- InGaZnO₄ in a low-density amorphous state at 5.24 g/cm³, O atom (neighbours Ga at 1.91 Å (which has 4 O), Zn at 2.08 Å (5 O), In at 2.16 Å (6 O), In at 2.16 Å (5 O)), quenched structure 6, no defects, broadening of 1 eV, energy axis shifted so the ZnO peak matches experiment: r2SCAN with half a core hole (remark: such values missed their lab check; a learned potential made the glass) onset of the O K-edge absorption (where the cross-section reaches 0.25 Mb) 531.91 eV, centroid of the O K-edge absorption (over 528 to 548 eV) 539.07 eV, peak energy of the O K-edge absorption (1st of 4 peaks) 533.6 eV, peak energy of the O K-edge absorption (2nd of 4 peaks) 538.4 eV, peak energy of the O K-edge absorption (3rd of 4 peaks) 541.6 eV, peak energy of the O K-edge absorption (4th of 4 peaks) 545.5 eV